Calculated properties

SiH2F* scission to SiH2* + F* on Si-terminated ZrSi2 (021) (axis convention c < a < b) | optB88-vdW//rev-vdW-DF2 (remark: not checked against measurements) | reaction energy relative to isolated adsorbed species, without coadsorbate interactions: -0.08 eV
substitutional Cl on the O site in amorphous Ga-Zn-O (Ga:Zn = 1:2) | DFT-HSE06 (remark: a learned potential made the glass; not checked against measurements) | standard deviation over sites of the Fermi level, counted upwards from the conduction band minimum, at which the ion takes two electrons and parts into a neutral O vacancy and a distant ion (charge +1): 0.21 eV
one F atom on free-standing graphene with a divacancy rebuilt as three pentagons and three heptagons | RPBE-D3(0) on r2SCAN+rVV10 geometries (remark: r2SCAN+rVV10 missed the one such barrier measured; bonds of the sheet break open; partly strain, at r2SCAN+rVV10's lattice constant) | E(TS) − E(sheet) − E(free atom) for passage through the sheet: 2.11 eV | saddle-point energy for passage through the sheet, referenced to ½ F2: 3.09 eV | energy relative to an adatom on the pristine sheet, at the transition state for passing through: 3.65 eV
baddeleyite-type HfO2, Ba_{Hf}-Ta_{Hf} pair, charge -2, spin 1/2, about C1 symmetry, nucleus: Hf with 7 O at 2.05 to 2.25 Å, 3.49 Å from the atom with the most spin | DFT-HSE06 (remark: hardly checked against measurements for such a metal; the isotropic part lacks core polarization) | ¹⁷⁷Hf Fermi contact hyperfine interaction: 6.78 MHz | axial part (A∥ − A_iso)/2 of the ¹⁷⁷Hf hyperfine tensor: -0.26 MHz
IrSi (Pnma), Ca on Ir's site | optB86b-vdW on r2SCAN geometries (remark: not checked against measurements) | heat of solution of calcium (references: bulk Ca and bulk Ir): 1.48 eV
hydroxylated α-Al2O3(0001), with 15.3 bridging OH per nm², C atom (in CH3AlClO3; bonded to 2 H, O and Al) of the adsorbed product of the step O-AlMeCl* + O3 → O-AlCl(CH2-OOOH)* (earlier: AlMe2Cl monomer binds at O-H and loses Me as CH4), coverage 0.73 per nm² | HSE06 ΔSCF on r2SCAN+rVV10 geometries (remark: not checked against measurements; the product may have lower forms) | C 1s core-level shift (CLS) referenced to C coordinated by 3 H and Al in the free AlMe2Cl molecule: -0.97 eV
TiB2 (P6/mmm, no. 191), point defect Mn_{Ti} | DFT-r2SCAN (remark: not checked against measurements; may not be converged with the cell's size) | heat of solution of manganese (references: bulk Mn and bulk Ti): 2.95 eV
reactant complex of the gas-phase reaction Ru(C2H5)Cp(CO)2 + Si(OH)3(Si(OH)3) → Ru(Si(OH)3)(C2H5)(CO)2 + Si(OH)3(cyclo[CHCHCHCHCH]), singlet; second reactant: a molecular model of an oxygen vacancy, which is an Si-Si bond; surface modeled: silica | PBE0-D3(BJ)//ωB97X-D3(BJ) (remark: not checked against measurements) | enthalpy change from the free reactants at 298 K: -34.3 kJ mol⁻¹